ωB97M-V//ωB97X-D3(BJ) gives WHF4⁻(g) → WHF3⁻(g) + F(g) (remark: not checked against measurements; a ground state's spin is unsure) a dissociation energy D_0 of 5.77 eV.
DFT (r2SCAN) predicts that C segregated at the Σ9 (221)[1-10] symmetric tilt grain boundary in bcc Mo (solute coverage of one atom per 0.89 nm²) (remark: this method missed its lab check) has a solute binding energy at the most stable site relative to an interstitial site in bulk Mo, negative if bound of -2.23 eV.